r2SCANh run on Cs2Hf4O9 [C2/m, no. 12] finished: formation energy = -3.4 eV/atom
r2SCAN run on CsLaCu2S4 [Pc, no. 7] finished: formation energy = -1.1 eV/atom
r2SCAN+rVV10 run on LuAuTe2 [P-421m] finished: formation energy = -0.9 eV/atom
HSEsol run on TlAlSiTe4 [P2, no. 3] finished: formation energy = -0.3 eV/atom
r2SCAN run on ReTe2 [Pa-3] finished: formation energy = 0.2 eV/atom
r2SCAN+U run on Ba2BiCoO6 [I4/mmm] finished: formation energy = -2.0 eV/atom
r2SCAN run on Zr6Rh2Cu [I4/mcm, no. 140] finished: formation energy = -0.4 eV/atom
r2SCAN run on Ti6Sb2N [P-3m1] finished: formation energy = -0.8 eV/atom
r2SCAN run on K4IrO5 [I4, no. 79] finished: formation energy = -1.3 eV/atom
r2SCAN run on Rb2HgF4 [I4/mmm, no. 139] finished: formation energy = -2.4 eV/atom
r2SCAN+U run on CoCrO4 [I-4] finished: formation energy = -1.5 eV/atom
r2SCAN+U+rVV10 run on AgFeOBr2 [Pca21, no. 29] finished: formation energy = -0.8 eV/atom